Within HSE06+D3(BJ)//r2SCAN+rVV10, a cluster of 2 Nb atoms on adsorbate-free Si(100) in the p(2×2) buckled-dimer reconstruction (most favorable adsorption geometry found, cluster unreacted with the surface) (remark: the same calculation in r2SCAN+rVV10 missed its lab check; may include a change of the surface itself; rests on an intact structure that is metastable against reacting with the surface) is found to have a binding energy per atom against free atoms (positive if bound) of 5.74 eV. Within rev-vdW-DF2, a cluster of 2 Sn atoms on a single layer of 1T-PtSe<sub>2</sub> (most favorable adsorption geometry found, cluster unreacted with the surface) (remark: the same calculation in r2SCAN+rVV10 missed its lab check; the program warned about an electronic state) is found to have a binding energy per atom against free atoms (positive if bound) of 2.24 eV.